Computed values

* monoclinic HfO2 (space group No. 14), Ir-for-Hf substitution (Ir(Hf)), charge +2, spin 3/2, about C1 symmetry, nucleus: Ir with 6 O at 1.86 to 2.01 Å, part of the defect and with the most spin: r²SCAN on HSE06 geometries (remark: the ground state is unsure) Voronoi spin population of the atom 1.539 electrons